[r²SCAN+rVV10] MnCl2(10-14), reaction Mn* + 2 Cl* + CH4(g) → Mn vacancy + MnCl(CH3)(g) + HCl(g) at a top Mn atom (originally bonded to 5 Cl), 1.58 nm² cell (remark: this method missed its lab check on which materials etch): overall reaction energy per atom removed = 4.90 eV
[HSE06 (relaxed in HSE06) + transition-state theory with r²SCAN prefactors] amorphous gallium zinc oxide (Ga:Zn = 1:2 in atomic ratio) with interstitial hydrogen, 156-atom sample no. 5 (remark: a learned potential made the glass; the activation energy is too high, to judge by measurements): log₁₀ Dq (cm² s⁻¹), q = +1, at 100 °C = -20.3, log₁₀ Dq (cm² s⁻¹), q = +1, at 200 °C = -16.4, log₁₀ Dq (cm² s⁻¹), q = +1, at 300 °C = -13.8, log₁₀ Dq (cm² s⁻¹), q = +1, at 400 °C = -12.0